## hexagonal strontium oxide chloride (P6_3mc, no. 186), K dopant on a Sr site (10-fold site), 1-in-16 replacement
r2SCAN results
net μ_spin per cell: 1 μB
largest local magnetic moment (spin contribution): 0.862 μB

## monoclinic Rb3FeO3 (C2/m, no. 12), F dopant on an O site (5-fold site), 1-in-12 replacement
r2SCAN results
net μ_spin per cell: 1 μB
largest local magnetic moment (spin contribution): 3.685 μB

## cadmium germanium diphosphide chalcopyrite, Pd dopant on a Ge site, 6.25% Pd-doped
vdW-DF2 results
remark: doubtful: the moment doesn't fit the electron count, so bands are partly filled on this k-mesh
net μ_spin per cell: 1.567 μB
largest local magnetic moment (spin contribution): 0.365 μB

## tetragonal LuSb2O4Cl (P4/mmm, no. 123), neutral missing Cl atom, 32 atoms per supercell
r2SCAN+D3(BJ) results
remark: doubtful
net μ_spin per cell: 0.065 μB
largest local magnetic moment (spin contribution): 0.002 μB

## rhombohedral RbYO2 (R-3m, no. 166), Ca dopant on an Y site, 1-in-7 replacement
r2SCAN results
net μ_spin per cell: 0.993 μB
largest local magnetic moment (spin contribution): 0.067 μB

## RbAcIn2Br6 (R3), Mg substituting for In (site 1 of 2), 1 in 6
r2SCAN results
net μ_spin per cell: 1 μB
largest local magnetic moment (spin contribution): 0.175 μB

## rhombohedral KRhO2 (R-3m, no. 166), Pt dopant on a Rh site, 1-in-7 replacement
PBEsol+SOC results
net μ_spin per cell: 0.980 μB
largest local magnetic moment (spin contribution): 0.442 μB
highest atom-resolved orbital moment m_L in absolute value: 0.026 μB

## B-ditantalum pentoxide, In dopant on a Ta site, 1-in-8 replacement
MS1 results
net μ_spin per cell: 2 μB
largest local magnetic moment (spin contribution): 0.684 μB

## orthorhombic La3InO6 (Cmc2_1, no. 36), P dopant on an O site (site 4 of 4), 1-in-24 replacement
PBEsol results
net μ_spin per cell: 1 μB
largest local magnetic moment (spin contribution): 0.449 μB

## monoclinic Li2MnZrSe4 (P2/m, no. 10), neutral Zr-on-Li antisite (site 1 of 2), 32 atoms per supercell
HSE03 results
remark: not the ground state
net μ_spin per cell: 19.01 μB
largest local magnetic moment (spin contribution): 4.572 μB

## tetragonal Rb2MnF5 (P4/mmm, no. 123), Co dopant on a Mn site, 1-in-4 replacement
r2SCAN results
remark: doubtful: the moment doesn't fit the electron count, so bands are partly filled on this k-mesh
net μ_spin per cell: 0.618 μB
largest local magnetic moment (spin contribution): 3.404 μB

## tetragonal ZrOTe (P4/nmm, no. 129), I dopant on a Te site, 1-in-8 replacement
r2SCAN+D3(BJ) results
remark: doubtful
net μ_spin per cell: 0.110 μB
largest local magnetic moment (spin contribution): 0.017 μB

## Mg2TiIn3S8 (R-3m), neutral Mg vacancy, 28-atom cell
r2SCAN+rVV10 results
net μ_spin per cell: 0.000 μB
largest local magnetic moment (spin contribution): 0.000 μB

## trigonal Cd2Zn4S3Se3 (P3m1, no. 156), neutral interstitial Zn, 48 atoms per supercell
optB88-vdW results
remark: doubtful
net μ_spin per cell: 0.000 μB

## K2CdSn (Cmcm), neutral Sn-on-Cd antisite, 32-atom cell
SCAN+rVV10 results
remark: doubtful: the moment doesn't fit the electron count, so bands are partly filled on this k-mesh
net μ_spin per cell: 1.001 μB
largest local magnetic moment (spin contribution): 0.143 μB

## tetragonal BaCuPS4 (I-4, no. 82), Ni dopant on a Cu site, 1-in-4 replacement
r2SCAN results
net μ_spin per cell: 1 μB
largest local magnetic moment (spin contribution): 0.785 μB

## monoclinic Al2Te2ClBr (Cm, no. 8), neutral missing Cl atom, 36 atoms per supercell
PBEsol+SOC results
net μ_spin per cell: 0.997 μB
largest local magnetic moment (spin contribution): 0.174 μB
highest atom-resolved orbital moment m_L in absolute value: 0.008 μB

## RbKFe2Se4 (C2), P substituting for Se (5-fold site), 1 in 16
r2SCAN+rVV10 results
net μ_spin per cell: 1 μB
largest local magnetic moment (spin contribution): 3.388 μB

## ilmenite-type CuVO3 (R-3), Ta substituting for Cu, 1 in 8
r2SCAN results
net μ_spin per cell: 4 μB
largest local magnetic moment (spin contribution): 0.817 μB

## ZrV2O7 (Pa-3), Hf substituting for V, 1 in 8
r2SCAN results
net μ_spin per cell: 1 μB
largest local magnetic moment (spin contribution): 0.096 μB

## orthorhombic MgInGaO4 (Imma, no. 74), Zn dopant on an In site, 1-in-4 replacement
optB88-vdW results
net μ_spin per cell: 1 μB
largest local magnetic moment (spin contribution): 0.181 μB

## rhombohedral RbLi2BiCl6 (R-3, no. 148), Si dopant on a Bi site, 1-in-4 replacement
r2SCAN+rVV10 results
net μ_spin per cell: 1 μB
largest local magnetic moment (spin contribution): 0.341 μB

## BaMnS2O8 (R-3), neutral Mn-on-S antisite, 36-atom cell
r2SCAN+rVV10 results
net μ_spin per cell: 16 μB
largest local magnetic moment (spin contribution): 4.243 μB

## β-magnesium molybdate, Bi dopant on a Mo site (site 1 of 2), 1-in-4 replacement
r2SCAN results
net μ_spin per cell: 1 μB
largest local magnetic moment (spin contribution): 0.390 μB

## trigonal TiSi3C4 (P3m1, no. 156), vanadium dopant on a Ti site (site 1 of 2), 25% V-doped
PBEsol results
net μ_spin per cell: 0.997 μB
largest local magnetic moment (spin contribution): 0.514 μB

## orthorhombic La3AlO6 (Cmc2_1, no. 36), Br dopant on an O site (site 3 of 4), 1-in-24 replacement
LDA results
net μ_spin per cell: 1 μB
largest local magnetic moment (spin contribution): 0.412 μB

## trigonal In5Ga3Se5S3 (P3m1, no. 156), Hg dopant on a Ga site (site 2 of 3), 16.7% Hg-doped
HSE06+D3(BJ) results
remark: doubtful
net μ_spin per cell: 0.333 μB
largest local magnetic moment (spin contribution): 0.110 μB

## monoclinic Hf2ZrTiO8 (Pm, no. 6), N dopant on an O site (site 7 of 8), 12.5% N-doped
PBEsol results
net μ_spin per cell: 1 μB
largest local magnetic moment (spin contribution): 0.348 μB

## Ta2WVS8 (P-6m2), Nb substituting for Ta, 1 in 6
rVV10 results
remark: doubtful
net μ_spin per cell: 4.501 μB

## chalcopyrite AgAlSe2 (I-42d), Co substituting for Al, 6.25% Co
PBEsol results
remark: doubtful: the moment doesn't fit the electron count, so bands are partly filled on this k-mesh
net μ_spin per cell: 3.848 μB
largest local magnetic moment (spin contribution): 2.230 μB

## tetragonal Hf2FePtSb2 (I-42d, no. 122), neutral Pt-on-Sb antisite, 24 atoms per supercell
PBEsol results
net μ_spin per cell: 1.067 μB
largest local magnetic moment (spin contribution): 1.011 μB

## rhombohedral Mn3Sn2S2 (R-3m, no. 166), neutral missing S atom, 28 atoms per supercell
LDA results
remark: doubtful: the moment doesn't fit the electron count, so bands are partly filled on this k-mesh
net μ_spin per cell: 20.77 μB
largest local magnetic moment (spin contribution): 2.041 μB